Within r²SCAN, the (011) surface of ScCr6Ge6 (Amm2) (ending in 2 Ge over Sc and, on the other side, ending in 2 Ge over 2 Cr) is found to have a γ_avg of 1.31 J m-2 and a mean direction-averaged surface stress (tensile positive) of 0.1 N/m. A (112̄0) slab of Zn₃GaAlSe₆ (#146) (terminated by GaAlSe₃ over Zn₂Se₃ and, on the other side, terminated by Zn over Zn₂Se₃) was studied in r²SCAN, where its γ_avg equals 0.47 J m-2, its occupied surface-state energy relative to the VBM equals 0.82 eV and its mean direction-averaged surface stress (tensile positive) equals -0.1 N/m. Within r²SCAN, a (101) slab of gold(III) oxide (Au₂O₃) (#43) (terminated by O over Au and, on the other side, terminated by AuO over O) is found to have a γ_avg of 0.93 J m-2, an occupied surface-state energy relative to the VBM of 0.21 eV, an E_CBM − E_SS (lowest unoccupied surface state) of 0.97 eV and a mean direction-averaged surface stress (tensile positive) of -0.2 N/m. Within r²SCAN, a (100) slab of Ca₃YV₄O₁₂ (#6) (terminated by 2 O over O and, on the other side, terminated by 2 O over O, CaYV₂, O, 2 O, 2 O and O) is found to have a γ_avg of 1.31 J m-2 and a mean direction-averaged surface stress (tensile positive) of 0.2 N/m.